DFT results

Task: estimate the DLPNO-CCSD(T)/CBS//B3LYP-D4 plus ωB97M-V/SMD solvation result for the aqueous cleavage of the Ge-Si bond of GeH(OH)2-SiH3 (a cluster model of SiGe) by OH⁻ (3 further explicit waters, etchant at 1 mol/L, associative path) (remark: this method missed its lab check; ωB97M-V's barriers for Ge and SiGe are far above those from measured etch rates).
Answer: effective activation Gibbs energy at 25 °C (maximum rise above the lowest preceding minimum, reactants included) 87.8 kJ/mol and per-bond log10 TST rate (rate in s⁻¹) for 1 M etchant at T = 25 °C -2.6

Q: What does LC-ωPBE-D3(BJ)/SMD//B3LYP-D4 give for the aqueous cleavage of the Si-H bond of SiH(GeH3)F-H (a cluster model of SiGe) by water (3 further explicit waters, in pure water, associative path) (remark: this method missed its lab check)?
A: The effective activation Gibbs energy at 25 °C (maximum rise above the lowest preceding minimum, reactants included) is 74.3 kJ/mol and the log10 of the reaction rate per bond in 1/s from the Eyring equation for pure water at 25 °C is -0.2.

Q: What does LC-ωPBE-D3(BJ)/SMD//B3LYP-D4 give for the wet-etch reaction in which aqueous OH⁻ breaks the Ge-Ge bond of germanium modeled as a Ge(GeH₃)₃-GeH₃ cluster (reactants plus 3 explicit H2O, etchant conc. 1 M, direct non-adduct route) (remark: this method missed its lab check; ωB97M-V's barriers for Ge and SiGe are far above those from measured etch rates)?
A: The effective activation Gibbs energy at 25 °C (maximum rise above the lowest preceding minimum, reactants included) is 132.0 kJ/mol and the per-bond log10 TST rate (rate in s⁻¹) for 1 M etchant at T = 25 °C is -10.3.

Task: estimate the LC-ωPBE-D3(BJ)/SMD//B3LYP-D4 result for the Si–O cleavage reaction of Si(OH)₃-OH with HF₂⁻ (solvent: water) (no further explicit waters, etchant at 1 mol/L, associative path) (remark: this method missed its lab check; with so few waters the separated reactants lie too high, so the etchant seems too reactive).
Answer: effective activation Gibbs energy at 25 °C (maximum rise above the lowest preceding minimum, reactants included) 40.1 kJ/mol and per-bond log10 TST rate (rate in s⁻¹) for 1 M etchant at T = 25 °C 5.8

Q: What does LC-ωPBE-D3(BJ)/SMD//B3LYP-D4 give for Ge–H bond oxidation by peracetic acid (PAA) in water for the GeH(SiH₃)₂-H cluster model of SiGe (oxidation by a one-step mechanism, 1 mol dm⁻³ etchant, 3 explicit water molecules added) (remark: this method missed its lab check; B3LYP-D4 and ωB97M-V disagree, so the saddle may be misplaced; ωB97M-V's barriers for Ge and SiGe are far above those from measured etch rates)?
A: The effective activation Gibbs energy at 25 °C (maximum rise above the lowest preceding minimum, reactants included) is 151.5 kJ/mol and the per-bond log10 TST rate (rate in s⁻¹) for 1 M etchant at T = 25 °C is -13.7.

Q: What does ωB97M-V/SMD//B3LYP-D4 give for the breaking of the Si-N bond by F⁻(aq) in silicon nitride modeled as the cluster Si(NH₂)₃-NHSiF₃ (3 extra explicit H2O, [etchant] = 1 M, associative pathway) (remark: this method missed its lab check; ωB97M-V's Si-N barriers are far below those from measured etch rates)?
A: The effective activation Gibbs energy at 25 °C (maximum rise above the lowest preceding minimum, reactants included) is 79.1 kJ/mol, the per-bond log10 TST rate (rate in s⁻¹) for 1 M etchant at T = 25 °C is -1.1 and the common logarithm of the per-bond second-order rate constant k_2 in L mol⁻¹ s⁻¹ (Eyring theory, 25 °C, infinite dilution) is -1.1.

Task: estimate the PBE0-D3(BJ)/SMD//B3LYP-D4 result for the aqueous cleavage of the Sn-O bond of Sn(OH)3-OGa(OH)2(H2O) (a cluster model of an oxide of In, Ga, Zn or Sn, such as IGZO or ITO) by H3PO4 (3 further explicit waters, etchant at 1 mol/L, a second alternative to the lowest path found, a path on which the metal first binds the new group) (remark: this method missed its lab check; the metal has fewer neighbors than in many solids, so may react far more easily than its film; the metal may hold too few waters; ωB97M-V's barriers on metals are below measured ones; forms with a further bridge, which can be much lower, were left out).
Answer: effective activation Gibbs energy at 25 °C (maximum rise above the lowest preceding minimum, reactants included) 47.4 kJ/mol

Task: estimate the DLPNO-CCSD(T)/CBS//B3LYP-D4 plus ωB97M-V/SMD solvation result for the aqueous cleavage of the B-O bond of [B(OH)F2-OSiH3]⁻ (a cluster model of borosilicate glass) by HF (3 further explicit waters, etchant at 1 mol/L, dissociative path) (remark: this method missed its lab check; rough, as its top isn't a saddle).
Answer: effective activation Gibbs energy at 25 °C (maximum rise above the lowest preceding minimum, reactants included) 75.2 kJ/mol and per-bond log10 TST rate (rate in s⁻¹) for 1 M etchant at T = 25 °C -0.4

Q: What does LC-ωPBE-D3(BJ)/SMD//B3LYP-D4 give for the cleavage of the Si–O bond by HF in water for the Si(OH)₃-OSiH₃ cluster model of SiO₂ (4 extra explicit H2O, [etchant] = 1 M, associative pathway) (remark: this method missed its lab check)?
A: The effective activation Gibbs energy at 25 °C (maximum rise above the lowest preceding minimum, reactants included) is 60.3 kJ/mol and the per-bond log10 TST rate (rate in s⁻¹) for 1 M etchant at T = 25 °C is 2.2.

Task: estimate the r2SCAN-D4/SMD//B3LYP-D4 result for the aqueous SiH(GeH₃)(SiH₃)-GeH₃ + F⁻ reaction (Si–Ge cleavage, SiGe cluster model) (3 extra explicit H2O, [etchant] = 1 M, associative pathway) (remark: this method missed its lab check; ωB97M-V's barriers for Ge and SiGe are far above those from measured etch rates).
Answer: effective activation Gibbs energy at 25 °C (maximum rise above the lowest preceding minimum, reactants included) 90.9 kJ/mol and per-bond log10 TST rate (rate in s⁻¹) for 1 M etchant at T = 25 °C -3.1

Task: estimate the r2SCAN-D4/SMD//B3LYP-D4 result for the cleavage of the Ta–O bond by H₃PO₄ in water for the TaO(OH)₂-OTaO(OH)₂ cluster model of Ta₂O₅ (extra explicit waters: 3, etchant: 1 M, path: new group binds to the metal first) (remark: this method missed its lab check; the metal has fewer neighbors than in many solids, so may react far more easily than its film; the metal may hold too few waters; ωB97M-V's barriers on metals are below measured ones; forms with a further bridge, which can be much lower, were left out).
Answer: effective activation Gibbs energy at 25 °C (maximum rise above the lowest preceding minimum, reactants and off-path minima included) 57.3 kJ/mol and per-bond log10 TST rate (rate in s⁻¹) for 1 M etchant at T = 25 °C 2.8

Task: estimate the ωB97M-V/SMD//B3LYP-D4 result for the breaking of the Zr-O bond in a cluster model of ZrO₂, ZrF₃-OZr(OH)₃, by HF with H₃O⁺ participation in the aqueous phase (3 extra explicit H2O, [preassociated etchant] = 1 M, via initial coordination of the entering group to the metal) (remark: this method missed its lab check; the metal has fewer neighbors than in many solids, so may react far more easily than its film; the metal may hold too few waters; ωB97M-V's barriers on metals are below measured ones; forms with a further bridge, which can be much lower, were left out).
Answer: effective activation Gibbs energy at 25 °C (maximum rise above the lowest preceding minimum, reactants included) 59.7 kJ/mol and log10(k_Eyring/s⁻¹) per bond at 25 °C with 1 mol/L pre-associated etchant 2.3

Task: estimate the LC-ωPBE-D3(BJ)/SMD//B3LYP-D4 result for the cleavage of the In–O bond by NH₃ in water for the In(OH)₂(H₂O)-OIn(OH)₂(H₂O) cluster model of In₂O₃ (extra explicit waters: 3, etchant: 1 M, path: new group binds to the metal first) (remark: this method missed its lab check; the metal has fewer neighbors than in many solids, so may react far more easily than its film; the metal may hold too few waters; ωB97M-V's barriers on metals are below measured ones; forms with a further bridge, which can be much lower, were left out).
Answer: effective activation Gibbs energy at 25 °C (maximum rise above the lowest preceding minimum, reactants included) 40.9 kJ/mol and per-bond log10 TST rate (rate in s⁻¹) for 1 M etchant at T = 25 °C 5.6

Task: estimate the r2SCAN-D4/SMD//B3LYP-D4 result for the aqueous cleavage of the Si-Si bond of SiH2-Si on an edge of a ten-atom cage cut from silicon and capped with H, as on a (100) face (a cluster model of silicon) by OH⁻ (3 further explicit waters, etchant at 1 mol/L, an alternative to the lowest path found, direct path with no adduct) (remark: this method missed its lab check).
Answer: effective activation Gibbs energy at 25 °C (maximum rise above the lowest preceding minimum, reactants included) 60.3 kJ/mol

Q: What does r2SCAN-D4/SMD//B3LYP-D4 give for the Si(OH)₃-N(SiH₃)₂ + HCl reaction in water (Si–N bond breaking, silicon nitride cluster model) (associative mechanism, not the lowest pathway located, 3 additional explicit waters, preformed etchant complex at 1 mol/L) (remark: this method missed its lab check; ωB97M-V's Si-N barriers are far below those from measured etch rates)?
A: The effective activation Gibbs energy at 25 °C (maximum rise above the lowest preceding minimum, reactants included) is 66.2 kJ/mol.

Task: estimate the ωB97M-V/C-PCM//B3LYP-D4 result for the wet-etch reaction in which H₃PO₄ in water breaks the Si-Si bond of silicon modeled as a SiH₂(SiH₃)-SiH₃ cluster (reactants plus 3 explicit H2O, etchant conc. 1 M, direct non-adduct route) (remark: this method missed its lab check).
Answer: effective activation Gibbs energy at 25 °C (maximum rise above the lowest preceding minimum, reactants included) 138.4 kJ/mol and per-bond log10 TST rate (rate in s⁻¹) for 1 M etchant at T = 25 °C -11.5

Q: What does PBE0-D3(BJ)/SMD//B3LYP-D4 give for the H₂SO₄-aided reaction of Si(NH₂)₃-N(SiH₃)₂ (SiN cluster model) with liquid water to break the Si-N bond (associative reaction path, 1 M etchant as a preformed complex, 3 added explicit waters) (remark: this method missed its lab check; probably overstates the barrier, as another protonated group would leave first; ωB97M-V's Si-N barriers are far below those from measured etch rates)?
A: The effective activation Gibbs energy at 25 °C (maximum rise above the lowest preceding minimum, reactants and off-path minima included) is 82.2 kJ/mol and the log10(k_Eyring/s⁻¹) per bond at 25 °C with 1 mol/L pre-associated etchant is -1.6.

Q: What does PBE0-D3(BJ)/SMD//B3LYP-D4 give for the aqueous cleavage of the Si-H bond of Si(AsH2)(SiH3)(OH)-H (a cluster model of silicon with arsenic) by OH⁻ (3 additional explicit H₂O, etchant at 1 mol L⁻¹, alternative pathway (associative) rather than the lowest found) (remark: this method missed its lab check)?
A: The effective activation Gibbs energy at 25 °C (maximum rise above the lowest preceding minimum, reactants included) is 57.3 kJ/mol.

Q: What does ωB97M-V/SMD//B3LYP-D4 give for Si–O bond cleavage in SiF₃-OSi(OH)₃ (a cluster model of SiO₂) by aqueous F⁻ in the presence of NH₄⁺ (associative reaction path, 1 M etchant as a preformed complex, 3 added explicit waters) (remark: this method missed its lab check)?
A: The effective activation Gibbs energy at 25 °C (maximum rise above the lowest preceding minimum, reactants included) is 39.2 kJ/mol and the log10(k_Eyring/s⁻¹) per bond at 25 °C with 1 mol/L pre-associated etchant is 5.9.

Task: estimate the LC-ωPBE-D3(BJ)/SMD//B3LYP-D4 result for Ge–Si bond oxidation in GeH₂(SiH₃)-SiH₃ (SiGe model cluster) by aqueous HO₂⁻ (microsolvated by 3 additional H2O, c(etchant) = 1 mol/L, oxidation in multiple steps) (remark: this method missed its lab check; ωB97M-V's barriers for Ge and SiGe are far above those from measured etch rates).
Answer: effective activation Gibbs energy at 25 °C (maximum rise above the lowest preceding minimum, reactants included) 68.6 kJ/mol and per-bond log10 TST rate (rate in s⁻¹) for 1 M etchant at T = 25 °C 0.8

Q: What does ωB97M-V/C-PCM//B3LYP-D4 give for the aqueous cleavage of the Si-N bond of Si(OH)2-NH in the ring Si(OH)2NH(SiH2NH) (a cluster model of silicon nitride) by HF with H3O⁺ (associative reaction path, 1 M etchant as a preformed complex, 3 added explicit waters) (remark: this method missed its lab check; ωB97M-V's Si-N barriers are far below those from measured etch rates)?
A: The effective activation Gibbs energy at 25 °C (maximum rise above the lowest preceding minimum, reactants and off-path minima included) is 3.2 kJ/mol and the log10(k_Eyring/s⁻¹) per bond at 25 °C with 1 mol/L pre-associated etchant is 12.2.

Q: What does ωB97M-V/C-PCM//B3LYP-D4 give for the aqueous cleavage of the B-O bond of BF2-OSi(OH)3 (a cluster model of borosilicate glass) by OH⁻ (3 further explicit waters, etchant at 1 mol/L, associative path) (remark: this method missed its lab check; rough, as its top isn't a saddle)?
A: The effective activation Gibbs energy at 25 °C (maximum rise above the lowest preceding minimum, reactants included) is 102.6 kJ/mol and the per-bond log10 TST rate (rate in s⁻¹) for 1 M etchant at T = 25 °C is -5.2.

Task: estimate the PBE0-D3(BJ)/SMD//B3LYP-D4 result for the cleavage of the W–O bond by HF in water for the WO₂(OH)-OWO₂OH cluster model of WO₃ (microsolvated by 3 additional H2O, etchant at 1 M, associative route (new group binds the metal first), not the lowest identified) (remark: this method missed its lab check; the metal has fewer neighbors than in many solids, so may react far more easily than its film; the metal may hold too few waters; ωB97M-V's barriers on metals are below measured ones; forms with a further bridge, which can be much lower, were left out).
Answer: effective activation Gibbs energy at 25 °C (maximum rise above the lowest preceding minimum, reactants included) 54.2 kJ/mol

Task: estimate the ωB97M-V/SMD//B3LYP-D4 result for neutral In–P bond hydrolysis in In(OH)₂(H₂O)–PH₂ (InP cluster model) in water (1 further explicit water, in pure water, hydrolysis) (remark: this method missed its lab check; the metal has fewer neighbors than in many solids, so may react far more easily than its film; the metal may hold too few waters; ωB97M-V's barriers on metals are below measured ones).
Answer: effective activation Gibbs energy at 25 °C (maximum rise above the lowest preceding minimum, reactants included) 98.9 kJ/mol and log10 of the reaction rate per bond in 1/s from the Eyring equation for pure water at 25 °C -4.5